First-principles data

When O vacancy decorated with 2 H atoms near the amorphous Al2O3/amorphous InGa3Zn2O8 interface (in the amorphous Al2O3, 5.2 Å away from interface 1) is calculated with r2SCAN (remark: one site in one model; a lower structure may be missing; not checked against measurements), the total binding energy with respect to 2 isolated H atoms (positive = stable), with the charge state held at +2 is 5.98 eV and the −ΔE for the capture of 2 free H atoms, EF at the CBM of a-InGa3Zn2O8 is 5.98 eV. When a V_O–2H complex near the a-SiO2/a-InGaZnO4 interface in model 2 (in the amorphous InGaZnO4, 0.5 Å away from interface 1) is calculated with HISS (remark: one site in one model; includes a wider rearrangement of the stack; a lower structure may be missing; the passivant doesn't stay bonded at the defect; a nearby site is lower; a lower state of another sort isn't counted; an unsure charge correction; not checked against measurements), the Eb relative to 2 free H atoms (positive if bound), EF at the VBM of a-InGaZnO4 is 11.10 eV and the binding energy of 2 H relative to free atoms (positive = bound), with the Fermi level at midgap of amorphous InGaZnO4 is 7.55 eV. We ran HISS on an O vacancy with added 2 H near the interface of amorphous HfO2 on amorphous InGaZn4O7 (0.9 Å into the amorphous InGaZn4O7 from interface 2) (remark: one site in one model; includes a wider rearrangement of the stack; not checked against measurements) and found that its −ΔE for the capture of 2 free H atoms, EF at the CBM of a-InGaZn4O7 is 5.64 eV. We ran r2SCAN on O vacancy decorated with 2 H atoms near the amorphous HfO2/amorphous In3GaZn2O8 interface (in the amorphous In3GaZn2O8, 6.4 Å away from interface 1) (remark: one site in one model; a lower structure may be missing; not checked against measurements) and found that its total binding energy with respect to 2 isolated H atoms (positive = stable), with the charge state held at +2 is 4.77 eV. When O vacancy decorated with 2 H atoms near the amorphous HfO2/amorphous InGaZnO4 interface (in the amorphous InGaZnO4, 0.8 Å away from interface 1) is calculated with HSE06 (remark: one site in one model; a nearby site is lower; a lower state of another sort isn't counted; includes a wider rearrangement of the stack; a lower structure may be missing; not checked against measurements), the total binding energy with respect to 2 isolated H atoms (positive = stable), with the charge state held at +2 is 4.97 eV. We ran r2SCAN on O vacancy decorated with 2 H atoms near the amorphous HfO2/amorphous In2O3 interface (in the amorphous HfO2, 2.0 Å away from interface 1) (remark: one site in one model; a lower structure may be missing; not checked against measurements) and found that its total binding energy with respect to 2 isolated H atoms (positive = stable), with the charge state held at +2 is 5.27 eV. When O vacancy decorated with 2 H atoms near the amorphous Al2O3/amorphous InGaZn4O7 interface (in the amorphous InGaZn4O7, 6.4 Å away from interface 1) is calculated with HISS (remark: one site in one model; not checked against measurements), the total binding energy with respect to 2 isolated H atoms (positive = stable), with the charge state held at +1 is 5.08 eV, the total binding energy with respect to 2 isolated H atoms (positive = stable), with the charge state held at 0 is 5.03 eV and the −ΔE for the capture of 2 free H atoms, EF at the CBM of a-InGaZn4O7 is 5.03 eV. When O vacancy decorated with 2 H atoms near the amorphous HfO2/amorphous InGa3Zn2O8 interface (in the amorphous HfO2, 0.1 Å away from interface 2) is calculated with HISS (remark: one site in one model; the defect moves or rebonds away from this site; a lower structure may be missing; the passivant doesn't stay bonded at the defect; includes a wider rearrangement of the stack; not checked against measurements), the Eb relative to 2 free H atoms (positive if bound), EF at the VBM of a-InGa3Zn2O8 is 11.16 eV and the binding energy of 2 H relative to free atoms (positive = bound), with the Fermi level at midgap of amorphous InGa3Zn2O8 is 7.35 eV. We ran HISS on a V_O–2H complex near the a-Al2O3/bixbyite In2O3(001) interface (in the amorphous Al2O3, 0.1 Å away from interface 1) (remark: one site in one model; includes a wider rearrangement of the stack; not checked against measurements) and found that its total binding energy with respect to 2 isolated H atoms (positive = stable), with the charge state held at +1 is 2.05 eV and its total binding energy with respect to 2 isolated H atoms (positive = stable), with the charge state held at 0 is 3.43 eV. When O vacancy decorated with 2 H atoms near the amorphous Al2O3/amorphous In3GaZn2O8 interface (in the amorphous In3GaZn2O8, 0.4 Å away from interface 1) is calculated with HSE06 (remark: one site in one model; a lower structure may be missing; the passivant doesn't stay bonded at the defect; not checked against measurements), the Eb relative to 2 free H atoms (positive if bound), EF at the VBM of a-In3GaZn2O8 is 9.91 eV, the binding energy of 2 H relative to free atoms (positive = bound), with the Fermi level at midgap of amorphous In3GaZn2O8 is 7.65 eV and the −ΔE for the capture of 2 free H atoms, EF at the CBM of a-In3GaZn2O8 is 5.39 eV. We ran r2SCAN on O vacancy decorated with 2 H atoms near the amorphous Al2O3/amorphous InGaZnO4 interface (in the amorphous Al2O3, 1.2 Å away from interface 1) (remark: one site in one model; includes a wider rearrangement of the stack; a lower structure may be missing; the passivant doesn't stay bonded at the defect; an unsure charge correction; not checked against measurements) and found that its Eb relative to 2 free H atoms (positive if bound), EF at the VBM of a-InGaZnO4 is 8.05 eV, its binding energy of 2 H relative to free atoms (positive = bound), with the Fermi level at midgap of amorphous InGaZnO4 is 6.54 eV and its −ΔE for the capture of 2 free H atoms, EF at the CBM of a-InGaZnO4 is 5.03 eV.